Calculated properties

## AlN, complex formed by a B dopant on an Al site and a Ga dopant on an Al site, charge +1, spin 1/2, about C1 symmetry, nucleus: N with 3 Al at 1.88 to 1.90 Å, with the most spin
HSE06 results
a_iso(¹⁴N): 24.5 MHz
dipolar hyperfine coupling T of ¹⁴N (A∥ = A_iso + 2T): 36.9 MHz
e²Qq/h (¹⁴N): 5.87 MHz
η_Q: 0.04
integrated spin magnetization in the atom's Voronoi volume: 0.814 electrons
s-orbital spin population in the atom's PAW sphere: 0.019 electrons